Calculated properties

## amorphous InGaZnO4 (cooled at 3 K/ps), O atom (bonded to 1 In and 2 Ga; 3.38 Å from the defect) at an O vacancy holding one H (charge -1; as H on metal; the missing O was bonded to 1 In, 1 Ga and 2 Zn; nearest metals Ga at 1.7 Å, Zn at 1.9 Å, In at 2.4 Å, Zn at 2.5 Å and Ga at 3.5 Å)
LAK on r2SCAN geometries results
remark: such values missed their lab check; a learned potential made the glass; it may ionize in a larger cell; metals trap two of the electrons, and in HSE06 such forms are almost never as stable as charge +1
¹⁷O NMR quadrupolar coupling parameter C_Q: 3.91 MHz